Calculated properties

## MgZn4S4Te [P1]
DFT-PBEsol results
v_L (polycrystal): 4.953 km/s
aggregate shear-wave velocity V_S: 2.552 km/s
Debye temperature derived from elastic moduli: 306.4 K

## CaRaBaSO6 [#216]
PET-MAD-S 1.6 (machine-learned potential) results
v_L (polycrystal): 5.965 km/s
aggregate shear-wave velocity V_S: 3.533 km/s
Debye temperature derived from elastic moduli: 494.8 K

## ordered LuTa0.5Nb0.5O4 [#3]
DFT-PBEsol results
v_L (polycrystal): 5.334 km/s
aggregate shear-wave velocity V_S: 2.810 km/s
Debye temperature derived from elastic moduli: 412.2 K

## NbW2Mo9 [Immm]
DFT-PBEsol results
v_L (polycrystal): 6.179 km/s
aggregate shear-wave velocity V_S: 3.300 km/s
Debye temperature derived from elastic moduli: 439.7 K

## La3Sr2BaN3O3 [#8]
DFT-PBEsol results
remark: doubtful: it relaxed to a cell whose proportions differ from the given one's by over 8%
v_L (polycrystal): 4.812 km/s
aggregate shear-wave velocity V_S: 2.309 km/s
Debye temperature derived from elastic moduli: 293.6 K

## AlGa3BP5 [#44]
DFT-r2SCAN results
v_L (polycrystal): 7.112 km/s
aggregate shear-wave velocity V_S: 4.183 km/s
Debye temperature derived from elastic moduli: 522.3 K

## SnIrTiLi [#216]
PET-OMAD-S (machine-learned potential) results
v_L (polycrystal): 4.715 km/s
aggregate shear-wave velocity V_S: 2.385 km/s
Debye temperature derived from elastic moduli: 321.1 K

## Co2AuAgSr2Si4 [#21]
DFT-PBEsol results
v_L (polycrystal): 5.076 km/s
aggregate shear-wave velocity V_S: 2.873 km/s
Debye temperature derived from elastic moduli: 365.9 K

## Cu4Si [#229]
PET-MAD-S 1.6 (machine-learned potential) results
v_L (polycrystal): 4.978 km/s
aggregate shear-wave velocity V_S: 2.464 km/s
Debye temperature derived from elastic moduli: 335.3 K

## Ga4ScZr2HfSb4 [#44]
DFT-PBEsol results
v_L (polycrystal): 4.295 km/s
aggregate shear-wave velocity V_S: 2.288 km/s
Debye temperature derived from elastic moduli: 275.5 K

## WMo2Ti3Ge2Si [#38]
HISS results
v_L (polycrystal): 6.248 km/s
aggregate shear-wave velocity V_S: 3.295 km/s
Debye temperature derived from elastic moduli: 443.8 K

## ordered AlSb0.625As0.375 [#146]
PET-OMAD-S+D3(BJ) (machine-learned potential) results
v_L (polycrystal): 4.406 km/s
aggregate shear-wave velocity V_S: 2.308 km/s
Debye temperature derived from elastic moduli: 269.1 K

## CoCu7 [Fm-3m]
DFT-HSE06 results
remark: not the ground state; doubtful
v_L (polycrystal): 4.848 km/s
aggregate shear-wave velocity V_S: 2.563 km/s
Debye temperature derived from elastic moduli: 371.5 K

## Cu3GeN [#221]
PET-MAD-S 1.6 (machine-learned potential) results
v_L (polycrystal): 4.470 km/s
aggregate shear-wave velocity V_S: 1.602 km/s
Debye temperature derived from elastic moduli: 236.3 K

## BiInY6CO [#216]
HSE12 results
v_L (polycrystal): 4.886 km/s
aggregate shear-wave velocity V_S: 2.861 km/s
Debye temperature derived from elastic moduli: 334.2 K

## AlPtHfLi [#216]
PET-OMAD-S (machine-learned potential) results
v_L (polycrystal): 4.633 km/s
aggregate shear-wave velocity V_S: 2.527 km/s
Debye temperature derived from elastic moduli: 337.3 K

## GaTa3 [#223]
SevenNet-0 (machine-learned potential) results
v_L (polycrystal): 4.196 km/s
aggregate shear-wave velocity V_S: 1.819 km/s
Debye temperature derived from elastic moduli: 235.8 K

## SnPd7 [#225]
MACE-MPA-0 (machine-learned potential) results
v_L (polycrystal): 4.259 km/s
aggregate shear-wave velocity V_S: 1.978 km/s
Debye temperature derived from elastic moduli: 262.8 K

## Al3V2 [#12]
DFT-PBEsol results
v_L (polycrystal): 7.758 km/s
aggregate shear-wave velocity V_S: 4.603 km/s
Debye temperature derived from elastic moduli: 626.2 K

## ordered Ta0.5Nb0.5PtPd4 [#12]
DFT-PBEsol results
v_L (polycrystal): 4.971 km/s
aggregate shear-wave velocity V_S: 2.547 km/s
Debye temperature derived from elastic moduli: 344.8 K

## BaSrCoNiO6 [F-43m]
PET-OMat-S (machine-learned potential) results
v_L (polycrystal): 5.728 km/s
aggregate shear-wave velocity V_S: 2.966 km/s
Debye temperature derived from elastic moduli: 428.4 K

## Be4Te3O [#215]
DFT (LDA) results
v_L (polycrystal): 5.348 km/s
aggregate shear-wave velocity V_S: 3.144 km/s
Debye temperature derived from elastic moduli: 404.0 K

## PtV3N [#221]
PET-OMAD-S (machine-learned potential) results
v_L (polycrystal): 5.975 km/s
aggregate shear-wave velocity V_S: 2.930 km/s
Debye temperature derived from elastic moduli: 431.2 K

## SnOsTaLi [#216]
PET-OMat-S (machine-learned potential) results
v_L (polycrystal): 4.730 km/s
aggregate shear-wave velocity V_S: 2.536 km/s
Debye temperature derived from elastic moduli: 334.3 K